DFT results

LDA gives the (110) surface of Ag3CuAl2 in P4mm (6.4 Å film) (remark: doubtful: it includes the strain energy of another functional's geometry) a surface energy of 1.3 J/m2.

r²SCAN gives the MgLaZn (10-10) surface in P-62m (film thickness 6.4 Å) a surface energy of 1.0 J/m2.

r²SCAN predicts that the LaLu2AlO6 (110) surface in Pmn21 (film thickness 9.3 Å) has a surface energy of 0.8 J/m2.

MACE-MPA-0 (machine-learned potential) gives the InBi (11-20) surface in P-6m2 (film thickness 12.0 Å) a surface energy of 0.2 J/m2.

r²SCAN gives the Nb4AlC2P (11-20) surface in P-6m2 (film thickness 4.8 Å) a surface energy of 2.5 J/m2.

EAM (force field) predicts that the Mo3Co3Al2 (10-10) surface in R32 (film thickness 4.0 Å) has a surface energy of 1.6 J/m2.

r²SCAN predicts that the Y3PSe2 (11-20) surface in P-3m1 (film thickness 8.0 Å) has a surface energy of 1.2 J/m2.

GGA-PBEsol predicts that the MgZnS2 (001) surface in Pnma (film thickness 13.7 Å) has a surface energy of 0.5 J/m2.

rMS-RPBEl predicts that the RbNaTeBr6 (11-20) surface in P312 (film thickness 14.7 Å) (remark: doubtful: it includes the strain energy of another functional's geometry) has a surface energy of 0.2 J/m2.

HSE predicts that the (11-20) surface of Li4SrAs2 in R-3m (6.6 Å film) has a surface energy of 0.9 J/m2.

HSE gives the Fe2Co3Pd3 (11-20) surface in P3m1 (film thickness 6.6 Å) (remark: doubtful: it includes the strain energy of another functional's geometry) a surface energy of 1.8 J/m2.

GGA-PBEsol gives the AmOCl (101) surface in P4/nmm (film thickness 13.6 Å) a surface energy of 0.9 J/m2.

r²SCAN gives the FeRhNi2 (100) surface in I4/mmm (film thickness 3.6 Å) a surface energy of 2.5 J/m2.

HSE gives the (110) surface of Zr3ZnN in Cmcm (12.7 Å film) (remark: doubtful: it includes the strain energy of another functional's geometry) a surface energy of 2.2 J/m2.

r²SCAN+rVV10 predicts that the (001) surface of ferberite (FeWO4) in P2/c (9.8 Å film) (remark: doubtful: it includes the strain energy of another functional's geometry) has a surface energy of 1.3 J/m2.

PET-OMat-S (machine-learned potential) predicts that the (10-10) surface of TiNb2Mo4Al in R-3m (3.9 Å film) has a surface energy of 2.3 J/m2.

LDA gives the (110) surface of Sc2NiIn2Sn4 in Cmmm (12.4 Å film) (remark: doubtful: it includes the strain energy of another functional's geometry) a surface energy of 1.1 J/m2.

r²SCAN predicts that the Ta5NbW6 (001) surface in Immm (film thickness 20.4 Å) has a surface energy of 3.1 J/m2.

r²SCAN+SOC predicts that the Mg6RhBi2 (10-10) surface in P-62m (film thickness 7.0 Å) (remark: doubtful: it includes the strain energy of another functional's geometry) has a surface energy of 0.5 J/m2.

SevenNet-l3i5 (machine-learned potential) predicts that the Pd2Ni6N (111) surface in Fm-3m (film thickness 4.2 Å) has a surface energy of 1.5 J/m2.

PET-OMat-S (machine-learned potential) predicts that the HfAlC2 (110) surface in P4/mmm (film thickness 11.3 Å) has a surface energy of 1.1 J/m2.

r²SCAN+rVV10 gives the HfNbCoSi2 (010) surface in C2/m (film thickness 5.7 Å) (remark: doubtful: it includes the strain energy of another functional's geometry) a surface energy of 2.9 J/m2.

HSE gives the SrHfPd2 (110) surface in P4/mmm (film thickness 9.6 Å) (remark: doubtful: it includes the strain energy of another functional's geometry) a surface energy of 0.8 J/m2.

EAM (force field) gives the CoAu5 (101) surface in P4/mmm (film thickness 11.1 Å) a surface energy of 1.2 J/m2.

vdW-DF predicts that the CsRh2As2 (101) surface in I4/mmm (film thickness 7.7 Å) (remark: doubtful: it includes the strain energy of another functional's geometry) has a surface energy of 0.7 J/m2.

HSE predicts that the NiCu (10-11) surface in R-3m (film thickness 6.4 Å) (remark: doubtful: it includes the strain energy of another functional's geometry) has a surface energy of 1.3 J/m2.

HSE gives the L12 Pd3Sn (311) surface in Pm-3m (film thickness 6.0 Å) (remark: doubtful: it includes the strain energy of another functional's geometry) a surface energy of 1.4 J/m2.

HSE gives the (010) surface of La6PAs5 in C2/m (19.4 Å film) (remark: doubtful: it includes the strain energy of another functional's geometry) a surface energy of 1.2 J/m2.

HSE predicts that the Hf3Rh2PdAl3 (10-10) surface in P-62m (film thickness 18.5 Å) (remark: doubtful: it includes the strain energy of another functional's geometry) has a surface energy of 2.3 J/m2.

HSE predicts that the RuNi (11-20) surface in P3m1 (film thickness 7.9 Å) (remark: doubtful: it includes the strain energy of another functional's geometry) has a surface energy of 2.9 J/m2.

AM05 gives the Ag2Zn3Ga2 (001) surface in C2/m (film thickness 6.5 Å) (remark: doubtful: it includes the strain energy of another functional's geometry) a surface energy of 0.9 J/m2.

HISS predicts that the Hf5Rh4Cu (110) surface in P4/mmm (film thickness 9.2 Å) (remark: doubtful: it includes the strain energy of another functional's geometry) has a surface energy of 1.6 J/m2.